Calculated properties

crystal  symmetry  case  theory  remark  result
FeLa2ScSe6  Fm-3m  -  DFT (PBEsol)  -  electronic density of states near the Fermi level (within about 0.2 eV) 0.569 states/eV per atom; spin polarization near the Fermi level -83.34 %; maximum local spin moment 0.896 μB
MgCd3Se4  C2/m  +1% uniaxial strain along [100]  hybrid DFT (HSE06)  -  maximum distance from Cd to its first-shell neighbors 2.851 Å; average strain perpendicular to the loading direction -0.283 %
Pt7Pd2  P-62m  -  hybrid DFT (HSE06)  -  lowest zone-centre optic mode frequency (negative when imaginary) -84.61 cm-1
Al6Ta  C2/m  -  DFT (PBEsol)  -  lowest zone-centre optic mode frequency (negative when imaginary) 107.3 cm-1
Ag7Ir  Fm-3m  at 6 GPa  hybrid DFT (HSE06)  -  calculated E_g 0.00 eV
Lu2In2SeS5  Cm  -  B1WC  -  calculated min. direct gap 1.588 eV
CoNi6W  P4/mmm  -  DFT (PBEsol)  -  average volume per atom 11.0 Å3/atom
EuO6SrTi2  I-42m  at 4 GPa  DFT (r2SCAN)  -  calculated E_g 0.00 eV
Au4Hg3  Immm  -  hybrid DFT (HSE06)  doubtful: it relaxed to a cell whose proportions differ from the given one's by over 8%  average volume per atom 19.2 Å3/atom
Ta8V  I4/mmm  -  DFT (PBEsol)  without LO-TO splitting  highest-frequency Γ mode without LO–TO splitting 205 cm-1
Ca2ZrTiO6  P4/mmm  -  hybrid DFT (HSE06)  -  calculated min. direct gap 3.630 eV
Pb2Pd9Sn  P-3m1  -  r2SCAN+rVV10  -  electronic density of states near the Fermi level (within about 0.4 eV) 0.447 states/eV per atom